Li4Ca3Si2N6 (space group P-1) / r²SCAN / computed band-gap energy: 3.19 eV